At the optB88-vdW level, the (11-20) surface of TaVB4 (P6/mmm) (9.1 Å film) shows a work function of 5.2 eV.
At the PBEsol level, the AuGa (10-10) surface (P63/mmc) (t_film = 10.0 Å) shows a work function of 4.3 eV.
At the r²SCAN+SOC level, the BaAuAl2Ge (100) surface (I4mm) (t_film = 6.6 Å) shows a work function of 3.5 eV.
According to r2SCAN, the Y4AgAl3 (110) surface (P4/mmm) (t_film = 10.0 Å) has a work function of 3.3 eV.